DFT results

compound  space group  functional  lowest optical phonon at the zone centre (negative if imaginary) [cm⁻¹]
BaRh2Sn  R-3m  AM05  57.40